Computed values

RPBE//rev-vdW-DF2 predicts that the reaction Rh(cod)(Cp)* → Rh(cyclo[CCHCHCHCH])(cod)* + H* on Rh(111) precovered with 3.8 NH per nm² (1.57 nm² cell, cod: 1,5-cyclooctadiene) (remark: it binds differently on the clean surface) has a ΔEa,app (covered − clean), with gas-phase reference states of 0.26 eV.

optB88-vdW//rev-vdW-DF2 predicts that the decomposition of surface-bound N2H4 to surface-bound NH2NH and H on Mo(110) with 1.7 coadsorbed (CH3)3CN per nm² (cell cross-section 1.75 nm^2) (remark: the same calculation in rev-vdW-DF2 missed its lab check on clean surfaces' barriers; the clean surface's cell may differ in width) has a ΔEa,app (covered − clean), with gas-phase reference states of 0.03 eV.

r2SCAN+rVV10//rev-vdW-DF2 gives the reaction Ir(EtCp)(chd)* → Ir(cyclo[CH2CHCHCHCHCH])(EtCp)* + H* on Ir(111) precovered with 7.4 O per nm² (1.61 nm² cell, chd: 1,3-cyclohexadiene) (remark: the same calculation in rev-vdW-DF2 missed its lab check on clean surfaces' barriers; it binds differently on the clean surface) a ΔEa,app (covered − clean), with gas-phase reference states of 0.02 eV.

r2SCAN+rVV10//rev-vdW-DF2 gives the reaction Ru(tmm)(CO)3* + O* → Ru(CH2C(CH)CH2)(CO)3* + OH* on Ru(0001) precovered with 5.0 O per nm² (1.59 nm² cell, tmm: trimethylenemethane) (remark: the same calculation in rev-vdW-DF2 missed its lab check on clean surfaces' barriers; the clean surface's cell may differ in width) a ΔEa,app (covered − clean), with gas-phase reference states of 1.44 eV.